First-principles data

ωB97M-V/SMD//B3LYP-D4 gives the second transition state in the aqueous cleavage of the Sc-O bond of ScCl2(H2O)-OSc(OH)2(H2O) (a cluster model of Sc2O3) by HF with H3O⁺ (3 further explicit waters, etchant at 1 mol/L, its parts already together, a path on which the metal first binds the new group; at this point: Sc-O breaks) a Wiberg index of the scissile Sc–O bond to the leaving group of 0.10, an intrinsic atomic orbital (IAO) charge on the Sc center of 1.22 e and a leaving-oxygen IAO charge of -0.83 e.
ωB97M-V/SMD//B3LYP-D4 predicts that the third intermediate in the aqueous cleavage of the Sc-O bond of ScF2(H2O)-OSc(OH)2(H2O) (a cluster model of Sc2O3) by H2O2 (keeping its O-O bond) (3 further explicit waters, etchant at 1 mol/L, a path on which the metal first binds the new group; at this point: with the bond whole and a new group other than water on the metal) has a Wiberg index of the scissile Sc–O bond to the leaving group of 0.44, an intrinsic atomic orbital (IAO) charge on the Sc center of 1.40 e and a leaving-oxygen IAO charge of -0.82 e.